Relaxed structures from a DFT study of As substituting for Si at the coincidence interface of Si-terminated CoSi2(111) with bcc Ta(110)

They can include metastable forms and reference structures, such as a clean host or a free molecule. Learned potentials proposed many of the starting structures, and made any amorphous part.

A periodic cell (AsCo40Si79Ta64), relaxed in r2SCAN with the first 46 atoms held:
184
Lattice="-7.5171 6.51 0 -11.2757 -6.51 0 -0.9638 0.3663 21.6601" pbc="T T T"
Co -14.222 -3.535 0.444
Co -8.584 -0.28 0.444
Si -12.315 -4.67 0.644
Si -6.677 -1.415 0.644
Si -8.768 -4.629 0.677
Si -3.13 -1.374 0.677
Si -12.531 1.862 0.696
Si -6.893 5.117 0.696
Si -10.67 -1.389 0.8
Si -14.338 -1.29 0.833
Si -5.032 1.866 0.8
Si -8.7 1.965 0.833
Ta -9.664 -2.753 18.799
Ta -4.026 0.502 18.799
Ta -12.078 1.443 18.819
Ta -6.44 4.698 18.819
Ta -12.563 -4.245 18.931
Ta -6.924 -0.99 18.931
Ta -17.401 0.978 18.903
Ta -14.606 2.638 18.903
Ta -11.763 4.233 18.903
Ta -8.968 5.893 18.903
Ta -15.198 -3.142 18.991
Ta -12.2 -1.425 18.959
Ta -14.822 -0.315 18.952
Ta -9.559 0.113 18.991
Ta -6.562 1.83 18.959
Ta -9.183 2.94 18.952
Si -11.538 -5.493 20.914
Si -13.61 -2.161 20.919
Si -5.9 -2.238 20.914
Si -7.972 1.094 20.919
Si -15.421 1.192 20.938
Si -9.783 4.447 20.938
Si -9.727 -1.806 21.067
Si -11.273 0.977 21.098
Si -4.089 1.449 21.067
Si -5.635 4.232 21.098
Co -11.519 -3.186 21.329
Co -5.881 0.069 21.329
Co -7.893 -3.146 21.434
Co -13.409 0.112 21.387
Co -2.255 0.109 21.434
Co -7.771 3.367 21.387
Co -17.198 -0.037 21.517
Co -11.56 3.218 21.517
Si -10.676 -3.49 2.184
Si -6.955 -3.497 2.168
Si -16.328 -0.258 2.224
Si -12.578 -0.223 2.231
Si -5.042 -0.228 2.184
Si -1.319 -0.237 2.173
Si -10.71 3.01 2.218
Si -6.943 3.033 2.232
Si -14.58 -3.421 2.57
Si -8.958 -0.173 2.565
Co -8.835 -4.579 2.947
Co -12.619 -4.519 2.873
Co -6.986 -1.265 2.853
Co -3.208 -1.312 2.952
Co -12.616 1.944 2.964
Co -6.973 5.196 2.958
Co -10.788 -1.351 3.066
Co -14.461 -1.254 3.12
Co -5.135 1.917 3.056
Co -8.85 2.011 3.088
Si -10.735 -5.655 3.713
Si -5.107 -2.392 3.722
Si -8.829 -2.417 3.758
Si -3.201 0.843 3.775
Si -14.477 0.898 3.831
Si -10.775 0.896 3.845
Si -6.987 0.874 3.813
Si -8.851 4.164 3.812
Si -12.618 -2.389 3.902
Si -5.13 4.153 3.852
Si -12.621 -4.572 5.226
Si -6.974 -1.284 5.207
Si -8.817 -4.588 5.257
Si -10.758 -1.286 5.349
Si -3.226 -1.303 5.276
Si -12.638 1.939 5.294
Si -5.131 1.979 5.344
Si -6.992 5.182 5.286
Si -14.49 -1.292 5.404
Si -8.905 1.995 5.364
Co -10.761 -5.682 6
Co -8.797 -2.351 6.041
Co -5.136 -2.41 6.022
Co -10.769 0.873 6.147
Co -7.038 0.876 6.081
Co -3.197 0.911 6.074
Co -8.877 4.159 6.129
Co -12.611 -2.443 6.246
Co -14.493 0.881 6.162
Co -5.113 4.145 6.159
Si -10.633 -3.513 6.546
Si -5.1 -0.213 6.637
Si -14.557 -3.466 6.945
Si -7.003 -3.465 6.898
Si -16.41 -0.18 6.897
Si -12.64 -0.213 6.939
Si -8.894 -0.199 6.898
Si -1.372 -0.194 6.875
Si -10.775 3.068 6.869
Si -7.009 3.052 6.89
Si -10.855 -5.67 8.287
Si -5.21 -2.435 8.312
Si -8.88 -2.325 8.307
Si -7.104 0.888 8.312
Si -14.548 0.94 8.426
Si -10.814 0.868 8.391
Si -3.249 0.923 8.351
Si -8.907 4.23 8.368
Si -5.152 4.176 8.425
Si -12.886 -2.3 8.472
Co -10.973 -3.422 8.677
Co -5.236 -0.238 8.816
Co -6.987 3.055 9.247
Co -10.808 3.151 9.216
Co -12.63 -0.208 9.345
Co -16.48 -0.045 9.277
Co -7.107 -3.469 9.411
Co -8.956 -0.186 9.377
Co -1.431 -0.2 9.399
Co -14.647 -3.413 9.455
Si -9.256 -4.312 9.686
Si -10.776 -1.527 9.709
Si -3.499 -1.131 9.7
Si -5.169 1.719 9.716
Si -12.597 1.97 9.845
Si -6.964 5.201 9.838
Si -12.55 -4.433 9.858
Si -6.905 -1.185 9.864
Si -14.625 -1.107 9.863
As -8.943 2.103 9.927
Ta -10.967 -3.451 11.792
Ta -13.595 -2.349 11.844
Ta -8.332 -1.924 11.816
Ta -5.312 -0.203 11.792
Ta -18.84 0.221 11.821
Ta -2.675 1.341 11.83
Ta -13.237 3.48 11.842
Ta -16.271 -1.077 11.879
Ta -13.442 0.541 11.873
Ta -7.957 0.851 11.917
Ta -10.673 2.227 11.91
Ta -7.77 3.788 11.899
Ta -10.871 -0.571 11.974
Ta -15.968 1.72 11.96
Ta -5.215 2.648 11.992
Ta -10.292 4.999 12.013
Ta -12.483 -4.312 14.195
Ta -9.675 -2.687 14.217
Ta -12.27 -1.473 14.236
Ta -6.855 -1.063 14.202
Ta -14.847 -0.256 14.247
Ta -4.021 0.568 14.225
Ta -17.43 0.966 14.218
Ta -12.033 1.375 14.249
Ta -14.603 2.614 14.237
Ta -11.798 4.221 14.236
Ta -6.38 4.624 14.245
Ta -8.941 5.876 14.249
Ta -15.047 -3.095 14.258
Ta -9.428 0.159 14.265
Ta -6.618 1.775 14.26
Ta -9.204 2.999 14.258
Ta -11.108 -3.502 16.529
Ta -8.261 -1.869 16.547
Ta -5.468 -0.252 16.531
Ta -18.829 0.171 16.538
Ta -2.616 1.39 16.548
Ta -16.02 1.795 16.541
Ta -13.199 3.425 16.538
Ta -10.378 5.052 16.547
Ta -13.674 -2.281 16.592
Ta -16.245 -1.054 16.565
Ta -10.857 -0.655 16.567
Ta -13.45 0.553 16.551
Ta -8.038 0.969 16.594
Ta -10.61 2.204 16.569
Ta -5.215 2.596 16.57
Ta -7.807 3.806 16.555

A periodic cell (AsCo40Si79Ta64), relaxed in r2SCAN with the first 46 atoms held:
184
Lattice="-7.5171 6.51 0 -11.2757 -6.51 0 -0.9638 0.3663 21.6601" pbc="T T T"
Co -14.222 -3.535 0.444
Co -8.584 -0.28 0.444
Si -12.315 -4.67 0.644
Si -6.677 -1.415 0.644
Si -8.768 -4.629 0.677
Si -3.13 -1.374 0.677
Si -12.531 1.862 0.696
Si -6.893 5.117 0.696
Si -10.67 -1.389 0.8
Si -14.338 -1.29 0.833
Si -5.032 1.866 0.8
Si -8.7 1.965 0.833
Ta -9.664 -2.753 18.799
Ta -4.026 0.502 18.799
Ta -12.078 1.443 18.819
Ta -6.44 4.698 18.819
Ta -12.563 -4.245 18.931
Ta -6.924 -0.99 18.931
Ta -17.401 0.978 18.903
Ta -14.606 2.638 18.903
Ta -11.763 4.233 18.903
Ta -8.968 5.893 18.903
Ta -15.198 -3.142 18.991
Ta -12.2 -1.425 18.959
Ta -14.822 -0.315 18.952
Ta -9.559 0.113 18.991
Ta -6.562 1.83 18.959
Ta -9.183 2.94 18.952
Si -11.538 -5.493 20.914
Si -13.61 -2.161 20.919
Si -5.9 -2.238 20.914
Si -7.972 1.094 20.919
Si -15.421 1.192 20.938
Si -9.783 4.447 20.938
Si -9.727 -1.806 21.067
Si -11.273 0.977 21.098
Si -4.089 1.449 21.067
Si -5.635 4.232 21.098
Co -11.519 -3.186 21.329
Co -5.881 0.069 21.329
Co -7.893 -3.146 21.434
Co -13.409 0.112 21.387
Co -2.255 0.109 21.434
Co -7.771 3.367 21.387
Co -17.198 -0.037 21.517
Co -11.56 3.218 21.517
Si -10.669 -3.493 2.18
Si -6.948 -3.498 2.167
Si -16.324 -0.263 2.223
Si -12.575 -0.232 2.23
Si -5.032 -0.237 2.18
Si -1.309 -0.243 2.168
Si -10.687 2.992 2.223
Si -6.937 3.023 2.231
Si -14.586 -3.439 2.569
Si -8.951 -0.183 2.569
Co -8.828 -4.58 2.945
Co -12.613 -4.52 2.868
Co -6.978 -1.263 2.862
Co -3.19 -1.326 2.947
Co -12.606 1.932 2.956
Co -6.968 5.187 2.96
Co -10.783 -1.356 3.067
Co -14.461 -1.268 3.118
Co -5.145 1.901 3.067
Co -8.824 1.988 3.12
Si -10.727 -5.66 3.705
Si -5.095 -2.406 3.7
Si -8.827 -2.423 3.759
Si -3.188 0.833 3.758
Si -14.471 0.888 3.82
Si -8.831 4.143 3.821
Si -12.615 -2.39 3.899
Si -10.767 0.885 3.854
Si -6.977 0.862 3.896
Si -5.124 4.142 3.853
Si -12.601 -4.565 5.211
Si -6.969 -1.316 5.207
Si -3.182 -1.341 5.249
Si -8.808 -4.593 5.255
Si -12.627 1.91 5.283
Si -5.11 1.965 5.347
Si -6.978 5.17 5.282
Si -14.482 -1.3 5.404
Si -10.753 -1.293 5.351
Si -8.849 1.949 5.402
Co -10.743 -5.691 5.99
Co -8.796 -2.358 6.044
Co -5.125 -2.439 5.983
Co -3.163 0.902 6.047
Co -8.849 4.129 6.144
Co -12.603 -2.445 6.249
Co -6.967 0.805 6.244
Co -14.483 0.871 6.152
Co -10.75 0.862 6.162
Co -5.105 4.128 6.162
Si -4.997 -0.274 6.541
Si -10.628 -3.525 6.551
Si -1.353 -0.175 6.806
Si -10.811 3.041 6.843
Si -14.544 -3.471 6.937
Si -7.004 -3.476 6.882
Si -16.4 -0.188 6.884
Si -12.631 -0.214 6.946
Si -8.909 -0.224 6.929
Si -6.955 3.019 6.904
Si -10.884 -5.684 8.291
Si -5.243 -2.404 8.274
Si -8.91 -2.325 8.314
Si -3.267 0.929 8.323
Si -14.555 0.945 8.417
Si -10.81 0.918 8.433
As -8.928 4.211 8.42
Si -5.171 4.177 8.434
Si -12.898 -2.29 8.473
Si -7.276 0.969 8.465
Co -10.996 -3.438 8.679
Co -5.372 -0.155 8.664
Co -16.485 -0.048 9.241
Co -10.867 3.211 9.246
Co -12.642 -0.19 9.344
Co -7.021 3.064 9.34
Co -14.658 -3.412 9.445
Co -7.129 -3.449 9.389
Co -9.023 -0.167 9.44
Co -1.506 -0.205 9.447
Si -9.266 -4.321 9.678
Si -10.816 -1.544 9.715
Si -3.701 -1.036 9.736
Si -5.184 1.73 9.71
Si -12.633 1.986 9.839
Si -12.573 -4.442 9.861
Si -6.932 -1.176 9.859
Si -14.64 -1.101 9.863
Si -9.02 2.113 9.884
Si -6.94 5.239 9.896
Ta -10.986 -3.447 11.789
Ta -13.617 -2.34 11.848
Ta -8.347 -1.898 11.821
Ta -5.368 -0.178 11.808
Ta -18.884 0.241 11.847
Ta -2.718 1.357 11.827
Ta -13.246 3.501 11.826
Ta -16.279 -1.039 11.897
Ta -13.455 0.546 11.873
Ta -7.991 0.915 11.866
Ta -10.67 2.217 11.888
Ta -7.83 3.802 11.892
Ta -10.882 -0.57 11.971
Ta -15.978 1.751 11.962
Ta -5.254 2.693 11.972
Ta -10.352 5 11.98
Ta -12.502 -4.3 14.194
Ta -9.684 -2.675 14.214
Ta -12.279 -1.464 14.236
Ta -6.869 -1.045 14.199
Ta -4.05 0.583 14.219
Ta -17.444 0.979 14.221
Ta -12.04 1.382 14.244
Ta -6.644 1.794 14.243
Ta -14.609 2.627 14.233
Ta -11.814 4.233 14.224
Ta -6.4 4.639 14.248
Ta -8.972 5.884 14.24
Ta -15.069 -3.082 14.252
Ta -14.856 -0.245 14.251
Ta -9.436 0.172 14.257
Ta -9.226 3.011 14.255
Ta -11.115 -3.498 16.527
Ta -8.266 -1.861 16.545
Ta -5.479 -0.241 16.529
Ta -18.84 0.175 16.536
Ta -2.627 1.395 16.543
Ta -16.025 1.803 16.54
Ta -13.204 3.43 16.535
Ta -10.387 5.058 16.541
Ta -13.682 -2.279 16.588
Ta -16.254 -1.047 16.564
Ta -10.863 -0.651 16.566
Ta -13.454 0.558 16.551
Ta -8.046 0.978 16.59
Ta -10.618 2.208 16.566
Ta -5.224 2.606 16.567
Ta -7.816 3.813 16.553

A periodic cell (AsCo40Si79Ta64), relaxed in r2SCAN with the first 46 atoms held:
184
Lattice="-7.5171 6.51 0 -11.2757 -6.51 0 -0.9638 0.3663 21.6601" pbc="T T T"
Co -14.222 -3.535 0.444
Co -8.584 -0.28 0.444
Si -12.315 -4.67 0.644
Si -6.677 -1.415 0.644
Si -8.768 -4.629 0.677
Si -3.13 -1.374 0.677
Si -12.531 1.862 0.696
Si -6.893 5.117 0.696
Si -10.67 -1.389 0.8
Si -14.338 -1.29 0.833
Si -5.032 1.866 0.8
Si -8.7 1.965 0.833
Ta -9.664 -2.753 18.799
Ta -4.026 0.502 18.799
Ta -12.078 1.443 18.819
Ta -6.44 4.698 18.819
Ta -12.563 -4.245 18.931
Ta -6.924 -0.99 18.931
Ta -17.401 0.978 18.903
Ta -14.606 2.638 18.903
Ta -11.763 4.233 18.903
Ta -8.968 5.893 18.903
Ta -15.198 -3.142 18.991
Ta -12.2 -1.425 18.959
Ta -14.822 -0.315 18.952
Ta -9.559 0.113 18.991
Ta -6.562 1.83 18.959
Ta -9.183 2.94 18.952
Si -11.538 -5.493 20.914
Si -13.61 -2.161 20.919
Si -5.9 -2.238 20.914
Si -7.972 1.094 20.919
Si -15.421 1.192 20.938
Si -9.783 4.447 20.938
Si -9.727 -1.806 21.067
Si -11.273 0.977 21.098
Si -4.089 1.449 21.067
Si -5.635 4.232 21.098
Co -11.519 -3.186 21.329
Co -5.881 0.069 21.329
Co -7.893 -3.146 21.434
Co -13.409 0.112 21.387
Co -2.255 0.109 21.434
Co -7.771 3.367 21.387
Co -17.198 -0.037 21.517
Co -11.56 3.218 21.517
Si -10.673 -3.489 2.183
Si -6.953 -3.496 2.168
Si -16.327 -0.259 2.223
Si -12.577 -0.224 2.23
Si -5.039 -0.229 2.184
Si -1.316 -0.238 2.172
Si -10.706 3.007 2.217
Si -6.942 3.031 2.232
Si -14.581 -3.424 2.569
Si -8.956 -0.17 2.567
Co -8.833 -4.579 2.946
Co -12.617 -4.517 2.87
Co -6.985 -1.262 2.857
Co -3.203 -1.314 2.951
Co -12.613 1.942 2.964
Co -6.972 5.194 2.959
Co -14.46 -1.256 3.118
Co -10.786 -1.349 3.066
Co -5.136 1.914 3.06
Co -8.847 2.01 3.095
Si -10.734 -5.654 3.711
Si -5.103 -2.394 3.716
Si -8.829 -2.419 3.755
Si -3.196 0.841 3.769
Si -14.474 0.897 3.829
Si -6.987 0.878 3.833
Si -8.847 4.162 3.82
Si -12.617 -2.39 3.897
Si -10.774 0.897 3.853
Si -5.127 4.153 3.851
Si -12.614 -4.57 5.223
Si -6.973 -1.288 5.205
Si -8.816 -4.594 5.256
Si -10.765 -1.287 5.345
Si -3.211 -1.312 5.273
Si -12.633 1.934 5.296
Si -5.126 1.978 5.345
Si -6.99 5.185 5.285
Si -14.482 -1.291 5.403
Si -8.9 1.997 5.366
Co -10.759 -5.686 5.998
Co -8.796 -2.359 6.038
Co -5.136 -2.415 6.011
Co -7.032 0.87 6.106
Co -3.182 0.91 6.065
Co -8.873 4.153 6.148
Co -12.605 -2.438 6.242
Co -14.489 0.878 6.16
Co -10.762 0.88 6.165
Co -5.104 4.145 6.158
Si -10.634 -3.519 6.548
Si -5.057 -0.231 6.602
Si -8.928 -0.231 6.843
Si -14.545 -3.463 6.938
Si -7.003 -3.471 6.894
Si -16.407 -0.18 6.893
Si -12.63 -0.206 6.949
Si -1.369 -0.205 6.887
Si -10.779 3.075 6.883
Si -6.996 3.1 6.876
Si -10.858 -5.668 8.285
Si -5.225 -2.424 8.301
Si -8.882 -2.316 8.314
Si -3.248 0.93 8.335
Si -14.547 0.936 8.423
Si -10.781 0.907 8.441
As -7.191 0.921 8.37
Si -8.912 4.188 8.413
Si -5.151 4.172 8.428
Si -12.877 -2.293 8.468
Co -10.967 -3.421 8.679
Co -5.273 -0.21 8.782
Co -10.833 3.176 9.239
Co -12.626 -0.2 9.343
Co -16.482 -0.054 9.264
Co -6.987 3.043 9.309
Co -7.115 -3.47 9.406
Co -14.634 -3.406 9.45
Co -1.447 -0.202 9.388
Co -8.97 -0.167 9.457
Si -9.255 -4.321 9.684
Si -10.78 -1.523 9.708
Si -3.539 -1.104 9.69
Si -5.11 1.714 9.759
Si -12.609 1.972 9.847
Si -6.971 5.207 9.835
Si -12.545 -4.434 9.858
Si -6.878 -1.226 9.915
Si -14.62 -1.104 9.863
Si -8.991 2.156 9.901
Ta -10.968 -3.452 11.792
Ta -8.339 -1.919 11.835
Ta -5.315 -0.203 11.806
Ta -18.85 0.223 11.817
Ta -2.685 1.34 11.822
Ta -13.23 3.472 11.848
Ta -13.601 -2.35 11.85
Ta -16.276 -1.069 11.877
Ta -13.442 0.533 11.876
Ta -7.972 0.898 11.88
Ta -10.655 2.204 11.897
Ta -7.794 3.777 11.88
Ta -10.867 -0.575 11.974
Ta -15.969 1.722 11.962
Ta -5.232 2.665 12.005
Ta -10.307 4.984 11.991
Ta -12.487 -4.314 14.192
Ta -9.677 -2.687 14.219
Ta -12.271 -1.473 14.238
Ta -6.854 -1.062 14.207
Ta -4.026 0.57 14.224
Ta -17.434 0.964 14.215
Ta -12.031 1.372 14.248
Ta -14.602 2.613 14.238
Ta -11.798 4.221 14.234
Ta -6.385 4.624 14.244
Ta -8.949 5.873 14.24
Ta -15.052 -3.092 14.262
Ta -14.849 -0.256 14.25
Ta -9.425 0.161 14.261
Ta -6.63 1.776 14.254
Ta -9.209 3 14.257
Ta -11.11 -3.504 16.528
Ta -8.261 -1.869 16.547
Ta -5.47 -0.251 16.531
Ta -18.831 0.168 16.534
Ta -2.618 1.389 16.546
Ta -16.02 1.795 16.541
Ta -13.198 3.423 16.539
Ta -10.379 5.052 16.544
Ta -13.676 -2.282 16.591
Ta -16.248 -1.054 16.565
Ta -10.859 -0.655 16.568
Ta -13.451 0.553 16.552
Ta -8.039 0.97 16.593
Ta -10.612 2.202 16.567
Ta -5.218 2.599 16.571
Ta -7.809 3.807 16.554

A slab (AsCo40Si79Ta64), relaxed in r2SCAN with the first 46 atoms held:
184
Lattice="-7.5171 6.51 0 -11.2757 -6.51 0 0 0 32.52" pbc="T T F"
Ta -9.664 -2.753 13.342
Ta -4.026 0.502 13.342
Ta -9.884 -5.532 13.446
Ta -7.089 -3.872 13.446
Ta -4.246 -2.277 13.446
Ta -1.451 -0.617 13.446
Ta -12.078 1.443 13.362
Ta -6.44 4.698 13.362
Ta -12.563 -4.245 13.474
Ta -12.2 -1.425 13.501
Ta -6.924 -0.99 13.474
Ta -14.822 -0.315 13.495
Ta -9.559 0.113 13.534
Ta -6.562 1.83 13.501
Ta -9.183 2.94 13.495
Ta -3.922 3.368 13.534
Si -11.538 -5.493 15.456
Si -13.61 -2.161 15.462
Si -5.9 -2.238 15.456
Si -7.972 1.094 15.462
Si -15.421 1.192 15.481
Si -9.783 4.447 15.481
Si -9.727 -1.806 15.61
Si -11.273 0.977 15.641
Si -4.089 1.449 15.61
Si -5.635 4.232 15.641
Co -11.519 -3.186 15.871
Co -13.409 0.112 15.93
Co -5.881 0.069 15.871
Co -7.771 3.367 15.93
Co -7.893 -3.146 15.977
Co -2.255 0.109 15.977
Co -17.198 -0.037 16.06
Co -11.56 3.218 16.06
Co -9.548 0.086 16.647
Co -3.91 3.341 16.647
Si -13.279 -4.304 16.847
Si -7.641 -1.049 16.847
Si -9.732 -4.263 16.88
Si -4.094 -1.008 16.88
Si -13.495 2.228 16.899
Si -7.856 5.483 16.899
Si -11.634 -1.023 17.003
Si -15.302 -0.924 17.036
Si -5.996 2.232 17.003
Si -9.663 2.331 17.036
As -6.862 -1.053 4.679
Ta -5.715 -3.083 6.411
Ta -8.012 0.974 6.42
Ta -11.325 -6.343 6.517
Ta -8.503 -4.765 6.503
Ta -11.118 -3.507 6.51
Ta -13.679 -2.271 6.528
Ta -8.394 -1.938 6.478
Ta -2.83 -1.481 6.501
Ta -16.26 -1.055 6.518
Ta -10.889 -0.623 6.508
Ta -5.334 -0.161 6.479
Ta -13.432 0.551 6.485
Ta -2.605 1.417 6.508
Ta -10.618 2.198 6.453
Ta -5.217 2.657 6.511
Ta -7.8 3.849 6.487
Ta -7.091 -3.902 8.729
Ta -4.277 -2.283 8.716
Ta -6.865 -1.051 8.724
Ta -9.447 0.178 8.74
Ta -12.027 1.389 8.726
Ta -6.635 1.796 8.745
Ta -9.214 3.009 8.73
Ta -9.915 -5.532 8.772
Ta -12.503 -4.305 8.788
Ta -15.085 -3.081 8.795
Ta -9.704 -2.683 8.783
Ta -12.271 -1.451 8.786
Ta -1.456 -0.655 8.768
Ta -14.849 -0.241 8.775
Ta -4.028 0.587 8.781
Ta -6.394 4.638 8.772
Ta -11.315 -6.351 11.087
Ta -8.498 -4.704 11.078
Ta -11.119 -3.497 11.092
Ta -5.678 -3.08 11.068
Ta -13.687 -2.266 11.143
Ta -8.257 -1.862 11.085
Ta -2.879 -1.46 11.076
Ta -16.249 -1.047 11.11
Ta -10.855 -0.643 11.103
Ta -5.483 -0.247 11.075
Ta -13.443 0.571 11.085
Ta -8.048 0.976 11.122
Ta -2.622 1.391 11.103
Ta -10.611 2.209 11.086
Ta -5.231 2.599 11.103
Ta -7.823 3.803 11.086
Si -11.637 -3.125 18.399
Si -7.907 -3.133 18.377
Si -17.289 0.114 18.428
Si -13.529 0.142 18.442
Si -5.996 0.129 18.393
Si -2.269 0.123 18.38
Si -11.651 3.371 18.427
Si -7.889 3.398 18.441
Si -9.886 0.191 18.773
Si -4.242 3.441 18.775
Co -13.566 -4.179 19.087
Co -9.792 -4.214 19.146
Co -4.154 -0.956 19.147
Co -7.935 -0.917 19.073
Co -13.559 2.314 19.168
Co -7.923 5.571 19.167
Co -11.723 -0.98 19.263
Co -15.417 -0.888 19.3
Co -6.083 2.272 19.26
Co -9.78 2.371 19.301
Si -11.687 -5.28 19.945
Si -6.05 -2.022 19.931
Si -9.785 -2.065 19.968
Si -13.561 -2.042 20.045
Si -7.922 1.216 20.038
Si -4.147 1.192 19.985
Si -15.433 1.27 20
Si -11.714 1.254 20.037
Si -9.794 4.531 20.001
Si -6.078 4.509 20.027
Si -13.565 -4.2 21.478
Si -9.802 -4.196 21.487
Si -7.92 -0.945 21.451
Si -4.153 -0.936 21.49
Si -13.561 2.313 21.514
Si -7.931 5.579 21.512
Si -15.449 -0.928 21.595
Si -11.699 -0.948 21.567
Si -9.806 2.324 21.588
Si -6.054 2.311 21.564
Co -11.689 -5.261 22.24
Co -9.791 -2.026 22.248
Co -6.045 -2.014 22.218
Co -13.571 -2.046 22.317
Co -11.683 1.226 22.324
Co -7.928 1.205 22.307
Co -4.163 1.228 22.279
Co -15.445 1.26 22.299
Co -9.805 4.498 22.301
Co -6.064 4.482 22.307
Si -7.917 -3.085 23.047
Si -11.673 -3.106 23.067
Si -13.572 0.144 23.069
Si -9.801 0.129 23.074
Si -6.04 0.137 23.05
Si -17.334 0.163 23.054
Si -2.287 0.16 23.056
Si -11.699 3.413 23.061
Si -7.931 3.387 23.08
Si -4.182 3.391 23.088
Si -9.818 -2.023 24.543
Si -6.039 -2.024 24.524
Si -11.685 -5.275 24.564
Si -13.579 -2.026 24.608
Si -11.66 1.208 24.628
Si -7.937 1.235 24.596
Si -4.201 1.212 24.592
Si -15.449 1.289 24.603
Si -9.807 4.502 24.6
Si -6.047 4.491 24.604
Co -7.928 -3.033 25.322
Co -6.089 0.113 25.322
Co -17.315 0.154 25.339
Co -13.585 0.162 25.345
Co -2.287 0.166 25.341
Co -11.697 3.404 25.348
Co -11.677 -3.104 25.359
Co -9.78 0.114 25.353
Co -7.937 3.408 25.366
Co -4.173 3.386 25.375
Si -13.562 -4.188 26.023
Si -9.812 -4.211 25.97
Si -15.45 -0.944 26.004
Si -11.735 -0.935 25.98
Si -4.145 -0.926 25.968
Si -13.573 2.309 25.963
Si -9.826 2.336 25.987
Si -6.041 2.32 25.98
Si -7.925 5.598 26.006
